1. CrY₃O₆ (space group R3̄), 300 K: r2SCAN+U third-order anharmonic force in classically sampled thermal configurations as a percent of the harmonic force 14, % of heat-carrying phonon scattering from 4ph processes 2, percentage contribution of tunneling to thermal conductivity 3
2. Ti₃Zn₂O₈ (space group P4₃32): r²SCAN vibrational Helmholtz energy A_vib at 50 K 70 meV per atom, vibrational Helmholtz energy A_vib at 100 K 69 meV per atom, vibrational Helmholtz energy A_vib at 200 K 62 meV per atom, vibrational Helmholtz energy A_vib at 298 K 47 meV per atom, vibrational Helmholtz energy A_vib at 600 K -33 meV per atom, vibrational Helmholtz energy A_vib at 1000 K -195 meV per atom
3. Zn₂PtSc₃ (space group P3̄m1): PBEsol+SOC Drude plasma frequency 3.6 eV, Fermi velocity v_F (rms) 0.34 ×10⁶ m/s, logarithmic average phonon frequency ω_log 10 meV, λ-weighted rms phonon frequency √⟨ω²⟩ 16 meV, EPC constant λ × second moment of the phonon energy ⟨ω²⟩ 140 meV², λ-weighted median phonon energy 8.9 meV
4. CdMg₂O₃ (space group P3̄m1), hole transport: HSE06+SOC thermoelectric power (TEP) at 900 K with doping of 1e+18 per cubic centimetre 892 μV K⁻¹, thermoelectric power (TEP) at 900 K with doping of 1e+19 per cubic centimetre 694 μV K⁻¹, thermoelectric power (TEP) at 900 K with doping of 1e+20 per cubic centimetre 496 μV K⁻¹, thermoelectric power (TEP) at 900 K with doping of 1e+21 per cubic centimetre 298 μV K⁻¹
5. SrB2Se6 (space group Cmc21): r2SCAN+rVV10 and r2SCAN strongest infrared line wavenumber 560 cm^-1, integrated IR intensity (strongest peak) 728 km/mol, combined IR intensity of all vibrational modes 1724 km/mol, maximum polar LO phonon wavenumber 670 cm^-1
6. InBa₂O₃F (space group P4/nmm): r²SCAN calculated minimum direct band gap 3.51 eV
7. TeO₃ (tellurium(VI) oxide) (space group Pnna), 600 K: r²SCAN κ_ph 9.4 W/(m K), lattice thermal conductivity κ_l in the absence of isotopic disorder 9.5 W/(m K), lattice thermal conductivity κ_L for 100 nm grains 5.7 W/(m K), phonon thermal diffusivity D_ph 3.2 mm²/s, ρc_v 2.89 MJ/(m³ K), heat-capacity-weighted anharmonic phonon linewidth as a percentage of frequency 2.2
8. ZnCu₂SiSeS₃ (space group Cm): r²SCAN refractive index for polarisation parallel to the b-axis 2.622, refractive index n for polarisation along θ = 79° from z, φ = 180° from x 2.651, refractive index n for polarisation along θ = 11° from z, φ = 0° from x 2.722